## Mo_Al defect 4.2 Å beneath the Al/Ru-terminated (110) surface of RuAl
rev-vdW-DF2 results
height of Mo above the clean surface's top atoms: -4.21 Å
displacement of Mo from the lattice site: 0.01 Å
distance from Mo to the nearest Ru: 2.60 Å
distance from Mo to the nearest Al: 3.00 Å
Bader charge of Mo: 0.78 e
largest displacement of a host atom: 0.06 Å